DFT results

We ran r2SCAN+rVV10 with HSE06 band edges on the trigonal PtSe2(0001)/cubic Rb2Se(111) contact (remark: this method failed a lab check: a barrier's change between two metals on one substrate) and found that its n-type Schottky barrier is 2.29 eV and its p-type Schottky barrier is 0.344 eV.
When the CoSi2/Cd2SeTe(110) metal-semiconductor junction is calculated with r2SCAN with HSE06 band edges (remark: this method failed a lab check: a barrier's change between two contacts on one III–V crystal; this method failed a lab check: a barrier's change between two nitrides or other such compounds on Si or Ge), the n-type Schottky barrier is -0.00218 eV and the p-type Schottky barrier is 1.10 eV.
When Ca2N/ML PdSe2 is calculated with r2SCAN+rVV10 with HSE06 band edges (remark: the sheet didn't stay whole; this method failed a lab check: a barrier's change between two contacts, against spectra), the n-type Schottky barrier is 0.993 eV and the p-type Schottky barrier is 1.25 eV.
When the L12 CuAu3(111)/pyroxene-type BiGaO3(010) contact is calculated with r2SCAN+rVV10 with HSE06 band edges (remark: this method failed a lab check: a barrier's change between two metals on one substrate), the n-type Schottky barrier is 1.63 eV and the p-type Schottky barrier is 1.31 eV.
We ran r2SCAN+rVV10 with HSE06 band edges on the monoclinic Ni5Ge3(100)/cubic CsBr(110) contact (remark: this method failed a lab check: a barrier's change between two metals on one substrate) and found that its n-type Schottky barrier is 2.53 eV and its p-type Schottky barrier is 3.04 eV.
When the Sn/SiGe(110) metal-semiconductor junction is calculated with r2SCAN with HSE06 band edges, the n-type Schottky barrier is 0.797 eV and the p-type Schottky barrier is 0.238 eV.
We ran r2SCAN+rVV10 with HSE06 band edges on the orthorhombic CrB(010)/cubic BP(100) contact (remark: this method failed a lab check: a barrier's change between two metals on one substrate) and found that its n-type Schottky barrier is 0.954 eV and its p-type Schottky barrier is 0.996 eV.
When the Cr/AlGaSb2(001) metal-semiconductor junction is calculated with r2SCAN with HSE06 band edges (remark: this method failed a lab check: a barrier's change between two contacts on one III–V crystal; this method failed a lab check: a barrier's change between two nitrides or other such compounds on Si or Ge), the n-type Schottky barrier is 0.621 eV and the p-type Schottky barrier is 0.227 eV.
When the β′-NbRu(101)/matlockite-type PbBrF(001) contact is calculated with r2SCAN+rVV10 with HSE06 band edges (remark: this method failed a lab check: a barrier's change between two metals on one substrate), the n-type Schottky barrier is 0.279 eV and the p-type Schottky barrier is 2.98 eV.
When monolayer GeS on In(101) is calculated with r2SCAN+rVV10 with HSE06 band edges (remark: this method failed a lab check: a barrier's change between two contacts, against spectra), the n-type Schottky barrier is 0.852 eV and the p-type Schottky barrier is 1.55 eV.
We ran r2SCAN+rVV10 with HSE06 band edges on Pm-3n Nb3Ge(100) on Pnma Ba3GeO(010) (remark: this method failed a lab check: a barrier's change between two metals on one substrate) and found that its n-type Schottky barrier is 0.581 eV and its p-type Schottky barrier is -0.00107 eV.
We ran r2SCAN+rVV10 with HSE06 band edges on the cubic Ti2C(100)/tetragonal AgInS2(101) contact (remark: this method failed a lab check: a barrier's change between two metals on one substrate) and found that its n-type Schottky barrier is 0.626 eV and its p-type Schottky barrier is 0.827 eV.